Computed values

At the HSE06 level, cubic cesium potassium tantalum oxide CsKTa2O6 [Fm-3m] (remark: doubtful: the cell and its end members may not have kept one structure) shows an energy of mixing from KTaO3 and CsTaO3 in the Pm-3m structure of 13.91 meV/atom.